{"formula": "tetragonal SrTiO3", "sg": "I4/mcm", "case": "mercury substitutional on titanium, charge -2, atom: Sr with 12 O at 2.59 to 3.02 Å, 3.3 Å from the defect", "xc": "PBEsol ΔSCF on r2SCAN geometries", "remark": "such values missed their lab check, which had only other elements", "Sr 3d core-level binding energy shift from the defect-free crystal [eV]": 0.25}
{"formula": "ordered Hf0.5Zr0.5O2", "sg": "Pc", "case": "pair made of a strontium substitutional on hafnium and a titanium substitutional on hafnium, polar orthorhombic phase, Hf and Zr in alternate (001) planes, charge -2, atom: Sr with 8 O at 2.26 to 3.05 Å, part of the defect", "xc": "r2SCAN ΔSCF", "remark": "such values missed their lab check, which had only other elements", "Sr 3d XPS chemical shift vs. Sr on the Hf site (q = -2) [eV]": 0.17, "initial-state contribution to the Sr 3d core-level shift relative to substitutional Sr on the Hf site in charge state -2 [eV]": 0.17, "final-state component of the Sr 3d CLS (vs. Sr_Hf with q = -2) [eV]": 0.00}